trigonal HfB₂ in P3̄m1, #164; PBEsol+SOC; DOS within ~0.4 eV of EF: 0.089 states/eV per atom
cubic PdAu₇ in Fm3̄m, #225, neutral Pdᵢ defect, cell size N_atoms = 32; DFT (r2SCAN); DOS within ~0.4 eV of EF: 0.288 states/eV per atom
trigonal Hf₃Zr₃NiBi₂ in P31m, #157; optB88-vdW; DOS within ~0.4 eV of EF: 0.777 states/eV per atom
hexagonal CaCu₂Al in P6₃/mmc, #194; DFT (r2SCAN) (remark: doubtful); DOS within ~0.4 eV of EF: 0.433 states/eV per atom
cubic Cu₃AsS₄ in P4̄3m, #215; rev-vdW-DF2 (remark: doubtful: the average over energy may be far from the value at the Fermi level itself, and can even change the other way); DOS within ~0.4 eV of EF: 0.391 states/eV per atom
D024 ZrPt₃, Y_Zr defect (site 2 of 2), 1/8 substitution; DFT (PBEsol); DOS within ~0.4 eV of EF: 0.339 states/eV per atom
rock-salt InP in Fm3̄m, #225, W_In defect, 12.5% W substitution; SOGGA; DOS within ~0.4 eV of EF: 0.466 states/eV per atom
CaFe2SiP in I4mm; DFT (PBEsol); DOS within ~0.4 eV of EF: 0.790 states/eV per atom